DFT results

Li$_2$TeI$_6$, neutral Vac$_{Li}$ in a sheet, periodic cell with 63 atoms by DFT-PBEsol -> work function 6.36 eV
CsBiSSe (R3m, no. 160) by DFT-HSE06 (remark: doubtful) -> hole mass (harmonic mean over directions) 0.744 m_e
GaAl$_2$As$_3$ (11$\bar{2}$0) surface (P3m1, no. 156), 8.0 Å thick layer by DFT-PBEsol -> surface energy 0.76 J/m2
TiNb$_2$Mo$_4$Al (R$\bar{3}$m, no. 166), neutral Al$_{Nb}$, supercell size: 32 atoms, reference: pure elements by DFT-PBEsol -> defect formation energy 0.03 eV
Pt$_7$Cu (Fm$\bar{3}$m, no. 225), Zn$_{Cu}$, 1 out of 4 by DFT-PBEsol -> density of states within about 0.4 eV of the Fermi level 1.087 states/eV per atom
TiFeCuAl (F$\bar{4}$3m, no. 216) by PET-OMat-S (machine-learned potential) (remark: without LO-TO splitting) -> top optical phonon 305 cm-1
ilmenite-type LiNbO$_3$, Ni$_{Li}$, 1 out of 8 by optB88-vdW -> net spin moment of the cell 1 μB, largest spin moment on one atom 1.082 μB
Ta$_3$Nb$_2$C$_5$ (Immm, no. 71), neutral Vac$_{Ta}$ (site 1 of 2), supercell size: 50 atoms, reference: pure elements by DFT-HSE06 (remark: doubtful: it includes the strain energy of another functional's geometry) -> defect formation energy 4.41 eV
clinoenstatite-type MgGeO$_3$, Sc$_{Mg}$ (site 2 of 2), 1 out of 8 by MS-B86bl (remark: doubtful: it includes the strain energy of another functional's geometry) -> substitution energy -0.41 eV
Ti2Si3C5 (I-4m2), B substituting for C (next to 2 Si and 2 Ti), 1 in 25 by r²SCAN+D3(BJ)-ATM -> net spin moment of the cell 1 μB, largest spin moment on one atom 0.296 μB
CaMnCl6 (C2), sheet, 2 layers by BEEF-vdW -> net moment 0.38 μB/atom
MoFe$_4$ (100) surface (I4/m, no. 87), 9.6 Å thick layer by DFT-PBEsol -> net moment 1.73 μB/atom
TaWN$_2$ (110) surface (Cmc2$_1$, no. 36), 12.2 Å thick layer by DFT-PBEsol -> density of states within about 0.2 eV of the Fermi level 0.410 states/eV per atom
WTi$_3$Mo$_2$C$_6$ (110) surface (C2/m, no. 12), 8.6 Å thick layer by optB88-vdW -> density of states within about 0.2 eV of the Fermi level 0.434 states/eV per atom
GeS2 (Fdd2), W substituting for Ge (site 2 of 2), 1 in 12 by DFT-PBEsol -> substitution energy 0.76 eV
K$_2$TeBr$_4$I$_2$ (C2/m, no. 12) by vdW-DF-cx -> hole mass (harmonic mean over directions) 1.496 m_e